| crystal | space group | case | functional | remark | result |
|---|---|---|---|---|---|
| α-quartz silica | P3221 | pair made of phosphorus at the silicon position and an oxygen vacancy (P(Si)–V(O)), charge 0, spin 1/2, about C1 symmetry, nucleus: O with 1 P at 1.60 Å and 1 Si at 1.63 Å, 3.43 Å from the atom with the most spin | r²SCAN on HSE06 geometries | in a test radical the isotropic part was over 25% off the all-electron value | a_iso(¹⁷O) 2.70 MHz; anisotropic part b of the ¹⁷O hyperfine interaction (A∥ = a_iso + 2b) -3.53 MHz |
| monoclinic hafnium oxide | P21/c | titanium at the hafnium position (Ti(Hf)), charge -1, spin 1/2, about C1 symmetry, nucleus: O with 3 Hf at 2.11 to 2.21 Å and 1 Ti at 2.19 Å, 2.19 Å from the atom with the most spin | PBEsol on HSE06 geometries | - | a_iso(¹⁷O) 2.13 MHz; anisotropic part b of the ¹⁷O hyperfine interaction (A∥ = a_iso + 2b) -2.40 MHz; eQV_zz/h at the ¹⁷O nucleus 0.68 MHz; Voronoi spin population of the atom 0.019 electrons |
| α-alumina | R-3c | oxygen vacancy (V(O)), charge -1, spin 1/2, about C1 symmetry, nucleus: O with 4 Al at 1.82 to 1.97 Å, 1.89 Å from the atom with the most spin | HSE06 | this charge is never the stable one | a_iso(¹⁷O) -58.1 MHz; anisotropic part b of the ¹⁷O hyperfine interaction (A∥ = a_iso + 2b) -5.13 MHz; eQV_zz/h at the ¹⁷O nucleus 2.35 MHz; asymmetry parameter η 0.50; Voronoi spin population of the atom 0.044 electrons; site-projected net spin of s character (PAW sphere) 0.006 electrons |